formula  space group  system  theory  remark  theoretical band gap [eV]  observed
GeSe2Te3Y6  C2/m  -  HISS  -  0.00  -
Al2Fe3Si  P-3m1  +2% biaxial strain parallel to (0001), zero out-of-plane strain  r2SCAN  doubtful  0.00  -
rhombohedral double perovskite Ba2BiO6Sb  -  +0.5% equibiaxial strain in (0001)  GW (G0W0@HSE06)  -  3.36  -
Cd5Mg2Te7  R3m  -  HSE06  -  1.86  -
Co3FeMnNi3  Cccm  -2% equibiaxial strain in (001)  r2SCAN  -  0.00  -
CaMn2P2  I4/mmm  -0.5% equibiaxial strain in (001)  HSE06  -  0.00  -
SSe7Sn3Ta  P3m1  +0.5% equibiaxial strain in (0001)  LDA  -  0.00  -
Ag2AsCuS4  C2  -  mTASK  -  1.07  -
AsGaIn5N5  Cm  -  r2SCAN  -  0.00  -
CoMoNb6  Pmmm  -  optB88-vdW  -  0.00  -
Ag3TaSSe3  R3m  -2% biaxial strain in the (11-20) plane  HSE06  -  2.49  -
CdPb3Se8Zn4  P3m1  in the CdHg3Zn4Se8 lattice  CAM-B3LYP+SOC  -  3.15  -
Mn2O6TiZn  R3  +0.75% equibiaxial strain in (0001)  PBEsol+DMFT  -  2.62  -
MnS2Zn  P3m1  FM ordering  HSE06  -  2.32  -
AgCN  R3m  +0.5% equibiaxial strain in (11-20)  evGW0@r2SCAN  -  6.16  -
LaMoN3  P21/m  +2% biaxial strain parallel to (001), zero out-of-plane strain  LAK  -  1.79  -
AuGa2Zn  Cmcm  -  HSE06  -  0.00  -
ordered In0.875Al0.125Sb  Amm2  -3% [010] uniaxial strain  HSE06  -  0.43  -
C9H5N  P-1  -0.75% biaxial strain in the (001) plane  LC-ωPBE  -  9.06  -
C14H14Cl2HgN2O  P-1  -  HSE06+D3  -  2.91  -
AsCl3  R-3  -  rev-vdW-DF2  -  3.37  -
S2W3  I4/mmm  -  HSE06  -  0.00  -
HfZrTa4Mo2C6  Pm  -0.75% biaxial strain in the (010) plane  HSE12s  -  0.00  -
CdO  Fm-3m  +0.75% [001] uniaxial strain  LDA  -  0.00  unstrained CdO (rocksalt, Fm-3m): band gap = 0.84 eV (300 K, indirect)